First-principles data

Calculations on Y$_{3}$NiTe (P2$_{1}$/m, #11) with PBEsol+DMFT yield a largest local d moment surviving at long times in the paramagnet of 0.042 μ_B, a largest equal-time local magnetic moment of any d shell of 1.019 μ_B and an effective mass enhancement of 1.037.

With PBEsol+DMFT, we obtain for Ir$_{2}$CoZn (Cm, #8) a largest local d moment surviving at long times in the paramagnet of 0.873 μ_B and a largest equal-time local magnetic moment of any d shell of 1.613 μ_B.

Calculations on Sb substituting for As in Ti3Mn3SiAs2 (P-62m) (1 in 6) with PBEsol+DMFT yield a largest local d moment surviving at long times in the paramagnet of 1.723 μ_B and a largest equal-time local magnetic moment of any d shell of 2.562 μ_B.

With PBEsol+DMFT, we obtain for FeZn$_{2}$ (110) (I4/mmm, #139) (9.1 Å film) a largest local d moment surviving at long times in the paramagnet of 2.215 μ_B and a largest equal-time local magnetic moment of any d shell of 2.486 μ_B.

With PBEsol+DMFT, we obtain for the neutral Ti vacancy (site 1 of 2) in Ti$_{3}$VMn$_{4}$ (P4/mmm, #123) (32-atom cell) a largest local d moment surviving at long times in the paramagnet of 0.938 μ_B and a largest equal-time local magnetic moment of any d shell of 2.171 μ_B.

With PBEsol+DMFT, we obtain for L12 TiIr$_{3}$ (111) (Pm-3m, #221) (8.9 Å film) a largest local d moment surviving at long times in the paramagnet of 0.105 μ_B, a largest equal-time local magnetic moment of any d shell of 1.564 μ_B and an effective mass enhancement of 1.026.

Calculations on CoAg$_{3}$Cu$_{2}$ (P3m1, #156) with PBEsol+DMFT yield a largest local d moment surviving at long times in the paramagnet of 1.570 μ_B, a largest equal-time local magnetic moment of any d shell of 1.847 μ_B and an effective mass enhancement of 5.220.

Calculations on Co$_{7}$Ni$_{2}$ (P-31m, #162) with PBEsol+DMFT yield a largest local d moment surviving at long times in the paramagnet of 0.981 μ_B, a largest equal-time local magnetic moment of any d shell of 1.662 μ_B and an effective mass enhancement of 2.324.

With PBEsol+DMFT, we obtain for TaMoIr$_{2}$Co$_{4}$ (Amm2, #38) a largest local d moment surviving at long times in the paramagnet of 0.333 μ_B and a largest equal-time local magnetic moment of any d shell of 1.772 μ_B.

Calculations on the (001) surface of Mn4GeS8 (F-43m) (4.6 Å film) with PBEsol+DMFT yield a largest local d moment surviving at long times in the paramagnet of 3.805 μ_B and a largest equal-time local magnetic moment of any d shell of 3.936 μ_B.

With PBEsol+DMFT, we obtain for a Nb atom occupying a Zn lattice site in chalcopyrite zinc silicon arsenide (I-42d, #122) (6.25% Nb) a largest local d moment surviving at long times in the paramagnet of 1.152 μ_B and a largest equal-time local magnetic moment of any d shell of 1.873 μ_B.

With PBEsol+DMFT, we obtain for Zr$_{5}$RuFe$_{4}$ (P4/mmm, #123) a largest local d moment surviving at long times in the paramagnet of 0.299 μ_B, a largest equal-time local magnetic moment of any d shell of 1.700 μ_B and an effective mass enhancement of 1.411.